First-principles data

| formula | system | functional | remark | result |
|---|---|---|---|---|
| gaseous HfF2(OH) | name: difluoro(hydroxo)hafnium | CCSD(T)//ωB97X-D3(BJ) | not checked against measurements | vertical ionization energy 7.71 eV; adiabatic ionisation energy 7.45 eV; vertical electron affinity 0.96 eV; EA_ad 1.04 eV; VDE of the anion 1.34 eV |
| gaseous LaCl3(NCMe) | name: (acetonitrile)trichlorolanthanum | B2GP-PLYP-D3(BJ)//ωB97X-D3(BJ) | not checked against measurements | vertical ionization energy 10.26 eV; adiabatic ionisation energy 9.37 eV; vertical electron affinity 0.33 eV; EA_ad 1.24 eV; VDE of the anion 2.70 eV |
| gaseous InCl2(StBu) | name: (tert-butanethiolato)dichloroindium | PBE0-D3(BJ)//ωB97X-D3(BJ) | not checked against measurements | vertical ionization energy 9.26 eV; adiabatic ionisation energy 8.79 eV; vertical electron affinity 0.66 eV; EA_ad 1.93 eV; VDE of the anion 3.01 eV |
| gaseous OsOCl4 | name: tetrachlorooxoosmium | ωB97M-V//ωB97X-D3(BJ) | not checked against measurements; far from the other functionals | vertical ionization energy 10.56 eV; adiabatic ionisation energy 10.48 eV |
| gaseous GeEt | name: ethylgermanium | CCSD(T)//ωB97X-D3(BJ) | not checked against measurements | vertical ionization energy 6.99 eV; adiabatic ionisation energy 6.87 eV; vertical electron affinity 0.85 eV; EA_ad 0.89 eV; VDE of the anion 0.93 eV |
| gaseous GeMe3(OSiH3) | name: trimethyl(siloxy)germane | r²SCAN-D4//ωB97X-D3(BJ) | not checked against measurements | vertical ionization energy 9.35 eV; adiabatic ionisation energy 8.93 eV |
| gaseous RhCp(CO)(PF3) | name: carbonyl(cyclopentadienyl)(trifluorophosphine)rhodium | r²SCAN-D4//ωB97X-D3(BJ) | not checked against measurements | vertical ionization energy 7.68 eV; adiabatic ionisation energy 7.39 eV; EA_ad 0.92 eV; VDE of the anion 1.63 eV |
| gaseous GeH2Cl2 | name: dichlorogermane | B2GP-PLYP-D3(BJ)//ωB97X-D3(BJ) | - | vertical ionization energy 11.39 eV |
| gaseous VOF | name: fluorooxovanadium | r²SCAN-D4//ωB97X-D3(BJ) | not checked against measurements | vertical ionization energy 9.11 eV; adiabatic ionisation energy 8.49 eV; vertical electron affinity 1.65 eV; EA_ad 1.78 eV; VDE of the anion 1.80 eV |
| gaseous BCl2(NH3) | name: amminedichloroboron | PBE0-D3(BJ)//ωB97X-D3(BJ) | not checked against measurements | vertical ionization energy 6.90 eV; adiabatic ionisation energy 5.65 eV; vertical electron affinity 0.22 eV; AEA (anion consists of loosely bound fragments) 0.25 eV; negative-ion vertical detachment energy (ion made up of loosely held fragments) 2.22 eV |
| gaseous IrClBr3 | name: tribromochloroiridium | r²SCAN-D4//ωB97X-D3(BJ) | not checked against measurements; a ground state's spin is unsure | vertical ionization energy 8.76 eV; adiabatic ionisation energy 8.53 eV; vertical electron affinity 3.18 eV; EA_ad 4.21 eV |
| gaseous BMe | name: methylboron | PBE0-D3(BJ)//ωB97X-D3(BJ) | - | vertical ionization energy 8.60 eV; adiabatic ionisation energy 8.53 eV |